## Pd5Pb7 (I4mm)
HSE03 results
calculated electronic band gap: 0.0 eV

## CuZn3Te4 (P-43m, #215)
DFT-LDA results
atomic volume: 26 Å³/atom

## Zr3IrCu2Zn3 (P-62m, #189)
r2SCAN meta-GGA results
formation energy from the elements: -0.4 eV/atom

## BaSrCu2Si2 (P-3m1, #164)
HISS results
electronic density of states near the Fermi level (within about 0.2 eV): 0.467 states/eV per atom

## Cs2CaMgF6 (Fm-3m, #225)
DFT-LDA results
average electronic part of the relative permittivity: 2.455
n∞ (orientational average): 1.567
Δn (ne − no): 0.000

## LiAgTa2S6 (R3, #146)
r2SCAN meta-GGA results
hole effective mass (harmonic mean over directions): 0.926 m_e

## Sr2AuIn3 (Cm, #8)
GGA-PBEsol results
electrical resistivity at 300 K: 41 μΩ cm

## ZnMoO4 (zinc molybdate) (P21/c, #14)
GGA-PBEsol results
formation energy from the elements: -1.8 eV/atom
experiment: ZnMoO4 (P-1): formation enthalpy -1139.7 kJ/mol

## Li2ZnBrCl3 (Cm, #8)
vdW-DF-cx results
energy of mixing ΔE_mix (reference states: Li2ZnBr4 and Li2ZnCl4, both in space group P-42m): 1.47 meV/atom

## GaGeSi6 (R3, #146)
GFN1-xTB (tight binding) results
electronic density of states near the Fermi level (within about 0.2 eV): 0.474 states/eV per atom

## PtRhAl2 (I-4m2)
GGA-PBEsol results
elastic tensor component C13: 140.2 GPa
elastic tensor component C33: 273.5 GPa
elastic tensor component C44: 23.23 GPa
polarization-averaged intraband plasma energy: 5.422 eV
bare in-plane plasma frequency ωp,ab: 5.785 eV
bare c-axis plasma frequency ωp,c: 4.611 eV

## Al5N2PAs2 (R3m, #160)
PET-OMat-S (machine-learned potential) results
shear modulus (VRH average): 37.11 GPa
Young's modulus (Voigt–Reuss–Hill average): 97.72 GPa
elastic tensor component C11: 125.1 GPa
elastic tensor component C12: 60.72 GPa
elastic tensor component C13: 58.16 GPa
elastic tensor component C33: 215.0 GPa

## Cu2GeSe2Te (Imm2)
r2SCAN meta-GGA results
lowest zone-center optical phonon frequency (negative if imaginary): 53.20 1/cm

## Na2TlInBr4 (P2/m, #10), [100] axis strained uniaxially by -1.5%
MACE-MPA-0 (machine-learned potential) results
remark: without LO-TO splitting
ω_max(Γ): 143 1/cm

## CuAlSnSe4 (I-4, #82)
BLYP results
remark: doubtful: it includes the strain energy of another functional's geometry
formation energy from the elements: -0.5 eV/atom

## BN (boron nitride) (Fmm2, #42), P = 0.5 GPa
rev-vdW-DF2 results
lowest zone-center optical phonon frequency (negative if imaginary): 741.6 1/cm

## CsNaMg2As2 (P4mm, #99)
DFT-LDA results
elastic tensor component C13: 14.08 GPa
elastic tensor component C33: 28.18 GPa
elastic tensor component C44: 5.00 GPa
Poisson's ratio (Hill): 0.287
polycrystalline longitudinal elastic wave velocity vl: 3.339 km/s
speed of sound (shear waves, polycrystal): 1.824 km/s

## Ta3TiW4 (Cmmm, #65)
r2SCAN meta-GGA results
formation energy from the elements: 0.0 eV/atom

## CoCuAl2 (Fm-3m, #225)
WC results
atomic volume: 12 Å³/atom

## ZrNbGa4 (F-43m)
r2SCAN meta-GGA results
crystallographic density Dx: 7.929 g/cm3
average nearest-neighbor distance: 2.725 Å
length of lattice vector a: 7.293 Å
mean interatomic distance between gallium and its 6 nearest neighbouring atoms: 2.578 Å

## RbNa2AgO2 (Pnnm, #58)
GGA-PBEsol results
remark: doubtful
hole effective mass (harmonic mean over directions): 6.529 m_e

## Sn7PbO12 (P1, #1)
DFT-LDA results
hole effective mass (harmonic mean over directions): 1.187 m_e

## reidite-type hafnium orthosilicate, under biaxial strain of +1.2% in the (110) plane
HSE12s results
calculated lowest direct band-gap energy E_dir: 7.049 eV

## CdZn7S6Se2 (P3m1, #156)
r2SCAN meta-GGA results
hole effective mass (harmonic mean over directions): 0.444 m_e